{"formula": "Zn5NiTi2", "sg": "No. 139", "xc": "MACE-MPA-0 (machine-learned potential)", "average volume per atom [Å3/atom]": 14.4}
{"formula": "Bi2SrO6", "sg": "No. 162", "case": "strontium-site barium (BaSr), 1/6 substitution", "xc": "GAM", "remark": "doubtful: it includes the strain energy of another functional's geometry", "ΔE_sub [eV]": -0.04}
{"formula": "WRh2", "sg": "I41/amd", "case": "(101) surface, 7.6 Å film", "xc": "BEEF-vdW", "remark": "doubtful: it includes the strain energy of another functional's geometry", "surface energy γ [J/m²]": 3.02}
{"formula": "211 MAX phase AlHf2C", "case": "(10-10)-oriented surface, 14.0 Å slab", "xc": "PBEsol", "mean density of states in a window of roughly ±0.2 eV centred on EF [states/eV per atom]": 0.461}
{"formula": "Al9TaTi2", "sg": "No. 69", "case": "neutral hydrogen interstitial (H_i), vs. pure elements, 36 atoms/cell", "xc": "r2SCAN+rVV10", "remark": "doubtful: it includes the strain energy of another functional's geometry", "E_f [eV]": 0.17}
{"formula": "In2S3", "sg": "R-3c", "case": "Re substituting for In, 1 in 12", "xc": "PBEsol", "ΔE_sub [eV]": 1.45}
{"formula": "PbVO3Cl", "sg": "Pnma", "case": "(001) surface, 3.6 Å film", "xc": "r2SCAN+rVV10", "surface energy γ [J/m²]": 0.42}
{"formula": "VZrSe4", "sg": "No. 10", "xc": "PET-OMat-S (machine-learned potential)", "remark": "doubtful: it includes the strain energy of another functional's geometry", "formation enthalpy [eV/atom]": -0.96}
{"formula": "RuMoHf2", "sg": "No. 123", "case": "(110)-oriented surface, 9.1 Å slab", "xc": "HSE06", "mean density of states in a window of roughly ±0.2 eV centred on EF [states/eV per atom]": 0.870}
{"formula": "ZrAg4", "sg": "Immm", "xc": "SevenNet-0 (machine-learned potential)", "formation enthalpy [eV/atom]": 0.00}
{"formula": "Nb2MoWS6Se2", "sg": "P1", "xc": "rev-vdW-DF2", "mean density of states in a window of roughly ±0.4 eV centred on EF [states/eV per atom]": 0.513, "enthalpy of mixing ΔH_mix from the Cm end members NbMoS3Se and NbWS3Se [meV atom⁻¹]": -0.553}
{"formula": "Sc2NbZn", "sg": "P4/mmm", "case": "(110) surface, 6.5 Å film", "xc": "BLYP", "work function φ [eV]": 2.45}
{"formula": "AgAlTe2", "sg": "I-42d", "case": "Ru substituting for Ag, 1 in 8", "xc": "r2SCAN+rVV10", "ΔE_sub [eV]": 2.20}
{"formula": "KSnF3", "sg": "R-3", "case": "(10-11) surface, 21.4 Å film", "xc": "PBEsol", "conduction band minimum below the vacuum level [eV]": 1.40}
{"formula": "ordered PdTeSe0.5S0.5", "sg": "No. 156", "case": "free-standing 2D crystal, 3 ML", "xc": "HSE06+D3(BJ)", "calculated band-gap energy [eV]": 0.00}
{"formula": "NiFe", "sg": "P4/nmm", "case": "(100) surface, 3.7 Å film", "xc": "EAM (force field)", "surface energy γ [J/m²]": 2.01}
{"formula": "CdSiSb2", "sg": "No. 122", "case": "(110)-oriented surface, 4.5 Å slab", "xc": "HISS", "calculated Eg^dir [eV]": 1.217}
{"formula": "ordered Mg0.5Cd0.5Te", "sg": "No. 12", "case": "(010)-oriented surface, 8.4 Å slab", "xc": "MS-B86bl", "remark": "doubtful: it includes the strain energy of another functional's geometry", "surface energy γ [J/m²]": 0.28}
{"formula": "CaRuZn", "sg": "C2/m", "case": "Zr substituting for Ca, 1 in 12", "xc": "HSE06", "remark": "doubtful: this method may have relaxed the cell to another structure than the given one", "ΔE_sub [eV]": -0.23}
{"formula": "AgBS2", "case": "(100) thin film, thickness t ≈ 13 Å (ordered-cell indices), Te substitution at the outermost S sites", "xc": "SCAN+rVV10", "calculated band-gap energy [eV]": 1.23}
{"formula": "Al2InP2As", "sg": "No. 8", "case": "(010)-oriented surface, 8.0 Å slab", "xc": "PBEsol", "conduction band minimum below the vacuum level [eV]": 4.22}
{"formula": "Pt3Ru2", "sg": "No. 166", "case": "platinum-site gold (AuPt) (next to 12 Pt), 1/21 substitution", "xc": "r2SCAN", "mean density of states in a window of roughly ±0.4 eV centred on EF [states/eV per atom]": 0.999}
{"formula": "CrV11", "sg": "No. 65", "case": "(010)-oriented surface, 12.5 Å slab", "xc": "r2SCAN", "mean density of states in a window of roughly ±0.2 eV centred on EF [states/eV per atom]": 1.532}
{"formula": "OsK2O2Cl4", "sg": "No. 139", "case": "(101)-oriented surface, 21.7 Å slab", "xc": "LDA", "remark": "doubtful: it includes the strain energy of another functional's geometry", "surface energy γ [J/m²]": 0.14}
{"formula": "Mo2La2C3", "sg": "No. 12", "case": "(010)-oriented surface, 6.9 Å slab", "xc": "PBEsol", "surface energy γ [J/m²]": 1.79}
{"formula": "Al2GaN2As", "sg": "No. 1", "case": "neutral missing arsenic atom (VAs) (site 1 of 2), supercell size: 24 atoms", "xc": "optB88-vdW", "mean density of states in a window of roughly ±0.4 eV centred on EF [states/eV per atom]": 0.125}
{"formula": "ordered In0.5Ga0.5As", "sg": "No. 122", "case": "(110)-oriented surface, 6.2 Å slab", "xc": "HSEsol", "calculated band-gap energy [eV]": 0.98, "experimental value": "In0.5Ga0.5As (alloy, F-43m): band gap = 0.72 eV (polycrystal, 300 K, direct, n = 5e16 to 2.5e18 cm-3, photoconductivity)"}
{"formula": "YAuCuIn", "sg": "F-43m", "case": "(110) surface, 9.5 Å film", "xc": "PBEsol", "surface energy γ [J/m²]": 1.23}
{"formula": "MgPt4Pd4", "sg": "I4/mmm", "case": "(100) surface, 8.3 Å film", "xc": "MACE-MPA-0 (machine-learned potential)", "surface energy γ [J/m²]": 1.83}
{"formula": "ThNa2P2", "sg": "No. 164", "case": "(10-11)-oriented surface, 10.1 Å slab", "xc": "r2SCAN", "calculated band-gap energy [eV]": 1.62}
{"formula": "ordered In0.5Al0.5P0.5Sb0.5", "sg": "No. 26", "case": "antimony-site germanium (GeSb), 1/8 substitution", "xc": "r2SCAN", "cell parameter a [Å]": 4.108, "b lattice parameter [Å]": 7.402, "lattice parameter c [Å]": 7.031, "doped-site bond distance d_avg, averaged over the 4 nearest neighbours [Å]": 2.547, "change in average atomic volume [%]": -1.502}
{"formula": "NbTi2SnS8", "sg": "C2", "case": "sheet, 3 layers", "xc": "rVV10", "cleavage energy Ecl [J/m²]": 0.39}